Calculated properties

Zn2Ge in Fm-3m, on the lattice of Zn2Si by PBEsol → DOS within ~0.2 eV of EF 0.195 states/eV per atom, average electron speed at the Fermi level 10.38 10⁵ m/s